Computed values

- Mg₄Pd₆SbAs in No. 12: HSE06 formation energy -0.79 eV atom⁻¹
- AgCd₂GaTe₄ in No. 121, -0.5% biaxial strain in the (001) plane: PBEsol volume per atom 31.8 Å^3/atom
- CaMg5Se6 in C2/m, at 2 GPa: r2SCAN volume per atom 20.8 Å^3/atom
- Fr₃CsPt₂H₄ in No. 38, +3% biaxial strain in the (100) plane: HSE06 calculated energy gap 2.02 eV
- Ga2Al3N5 in R3m: r2SCAN formation energy -1.22 eV atom⁻¹
- Ti2Zn5Ir in I4/mmm: PET-OMAD-S (machine-learned potential) Debye characteristic temperature from elastic data 303.3 K
- Zn₅S₂Te₃ in No. 119: MACE-MPA-0 (machine-learned potential) shear modulus (VRH average) 21.35 GPa, VRH Young's modulus 56.01 GPa, elastic modulus C11 83.09 GPa, elastic modulus C12 23.78 GPa, elastic modulus C13 41.54 GPa, elastic modulus C33 66.62 GPa
- Rb₂TiBr₂Cl₄ in No. 139: PET-OMAD-S (machine-learned potential) bulk modulus B0 13 GPa
- Sr₂GaO₃H in No. 107: LDA orientationally averaged effective hole mass (harmonic average) 1.302 m_0
- Ru3ZnSiGe in I4/mmm: vdW-DF-cx (remark: doubtful: it includes the strain energy of another functional's geometry) formation energy -0.30 eV atom⁻¹
- Rh₃Ga in No. 194: r2SCAN+SOC formation energy -0.32 eV atom⁻¹
- CdZn₃STe₃ in No. 160: r2SCAN+D3(BJ)-ATM formation energy -0.60 eV atom⁻¹
- orthorhombic Ag₂Se: PET-OMAD-S (machine-learned potential) shear modulus (VRH average) 16.15 GPa, VRH Young's modulus 45.20 GPa, νH 0.399, longitudinal wave velocity of the polycrystalline aggregate 3.343 km/s, isotropic aggregate VS 1.370 km/s, Debye characteristic temperature from elastic data 173.2 K [observed: Debye temperature 141 K (298 K)]
- Sn₂Zn₂SSe₃ in No. 160: LDA+U volume per atom 25.1 Å^3/atom
- TiFeCuIn in No. 216: PBEsol (remark: not the ground state) elastic modulus C12 124.1 GPa, elastic modulus C44 79.18 GPa, maximum local spin moment 1.528 μB, νH 0.345, longitudinal wave velocity of the polycrystalline aggregate 4.974 km/s, isotropic aggregate VS 2.417 km/s
- K2NiF4-type Ca₂SiO₄, +2.4% uniaxial strain along [110], other dimensions held: r2SCAN mean distance to the closest neighbouring atom 1.952 Å, minimum first-shell distance around O 1.801 Å, largest O–ligand distance in the first coordination shell 1.805 Å
- NiZnGe in Imma: LDA (remark: doubtful: it includes the strain energy of another functional's geometry) formation energy -0.09 eV atom⁻¹
- HfZrTi₂N₂ in No. 6: PBEsol bulk modulus B0 201 GPa
- WMo₅ in No. 12: PET-OMat-S (machine-learned potential) formation energy 0.00 eV atom⁻¹
- LaAuZn₂ in No. 160: PBEsol electronic density of states near the Fermi level (within about 0.2 eV) 0.866 states/eV per atom, average vF 3.696 10⁵ m/s, shear modulus (VRH average) 21.09 GPa, VRH Young's modulus 57.91 GPa, elastic modulus C11 123.0 GPa, elastic modulus C12 61.30 GPa
- YTiCu in No. 129: r2SCAN density 5.488 g cm⁻³, mean distance to the closest neighbouring atom 2.611 Å, unit-cell parameter a 4.333 Å, cell parameter along the c axis 6.456 Å, ⟨dNN⟩ (Ti site, 4-fold coordination) 2.543 Å
- Hf4CB3 in P4/mmm: MACE-MPA-0 (machine-learned potential) elastic modulus C44 66.96 GPa, νH 0.278, longitudinal wave velocity of the polycrystalline aggregate 5.402 km/s, isotropic aggregate VS 2.995 km/s, Debye characteristic temperature from elastic data 413.1 K
- SiSb₂Te₄ in No. 166: rev-vdW-DF2 (remark: doubtful: the gap is so narrow that the bands may be crossed or inverted) calculated energy gap 0.06 eV
- LiLa₂CuO₂S₂ in No. 115, -1.6% biaxial strain in the (100) plane: r2SCAN+D4 strain energy Es 4.681 meV per atom, ⟨σ∥⟩ (tension positive) -2.838 GPa